Formula; Symmetry; System; Method; E_vac − E_CBM [eV]
Cs2NaO4V; P2_1/m; (010) facet, film 15.3 angstroms in thickness; vdW-DF-cx; 1.2
BeN2OSr3; P4/mmm; (110) facet, film 10.6 angstroms in thickness; BEEF-vdW; 2.3
AlMg2NaS4; I-42m; (100) facet, film 15.0 angstroms in thickness; OFR2; 3.6
AgO2Rb; C2/c; (100) facet, film 9.8 angstroms in thickness; r²SCAN+D3(BJ); 4.7
Bi3O6Sc; P2_1/c; (010) facet, film 6.2 angstroms in thickness; LDA; 3.6
BeCN2; I-42d; (110) facet, film 5.4 angstroms in thickness; LDA; 1.8
Zr2N2O; C2/m; (100) surface, 15.6 Å film; BLYP; 2.3
tetragonal AlH4Na; -; (101) facet, film 9.0 angstroms in thickness; LDA; 1.6